Relaxed structures from a DFT study of the gas-phase protolysis Sn(OH)Cl + H2O → Sn(OH)2 + HCl

They can include metastable forms and fragments. Learned potentials proposed many of the starting structures.

The reactants' complex (1 Cl, 3 H, 2 O and 1 Sn atoms, singlet), relaxed in ωB97X-D3(BJ):
7
pbc="F F F"
Sn 0.65 0.075 -1.378
Cl -1.099 -1.572 -1.137
O 1.497 -0.356 0.389
H 1.255 -1.221 0.743
O -0.686 1.313 0.201
H -0.116 0.971 0.918
H -1.502 0.79 0.263
